thermal atomic layer deposition of Rh on the (111) face of rhodium from (η4-buta-1,3-diene)(η5-cyclopentadienyl)rhodium(I) and then H₂, doses: 10 Pa for 2 s then 100 Pa for 10 s, with 5 s purges / a mean-field microkinetic model on rev-vdW-DF2 (worse than guessing on published processes) (remark: this model missed its lab check; the precursor already loosens a ligand as it lands; the model has no sink for the precursor's carbon, so any that stays limits growth; self-limited growth, with solid C favoured) / net GPC (Rh, 200 °C): 0.20 atoms/nm²